DFT results

Calculations on Fe4PtMn4 (I4/mmm) with r²SCAN yield a DOS within ~0.2 eV of EF of 0.525 states/eV per atom, a spin polarization P close to the Fermi level of -43.19 % and a highest spin magnetic moment among all atomic sites of 3.769 μB.
With PET-OMat-S (machine-learned potential), we obtain for cubic Mg₂Ca₆N (Fm3̄m) a bulk modulus B of 26 GPa.
With HSE06, we obtain for chalcopyrite AlAgTe₂ (at 4.5 GPa) a theoretical band-gap energy of 2.4 eV. Measurements on AlAgTe2 (chalcopyrite, I-42d) at ambient pressure find a band gap of 2.35 eV.
With PET-OMat-S (machine-learned potential), we obtain for rhombohedral Zn₆CdSe₇ (R3m) (+1.5% biaxial strain in the (0001) plane) a total energy per atom referenced to zero strain of 3.604 meV/atom and a mean in-plane normal stress in the tension-positive convention of 1.536 GPa.
With PET-OMat-S (machine-learned potential), we obtain for orthorhombic Fe₄Sr₂GeP₃ (Amm2) a softest optical mode frequency at q = 0 (negative if unstable) of 111.2 cm⁻¹.
Calculations on tetragonal Cu₂Sc₂Ba₃O₅S₂ (I4/mmm) (-0.5% biaxial strain in the (110) plane) with PBEsol yield an effective mass of electrons of 0.46 m0.
With r²SCAN+rVV10, we obtain for trigonal W₇Hf₂ (P3̄m1) (-3% biaxial strain in the (0001) plane) a DOS within ~0.2 eV of EF of 0.591 states/eV per atom.
Calculations on rhombohedral TlIH₆ (R3̄m) with r²SCAN yield a volume per atom of 13 Å³ per atom.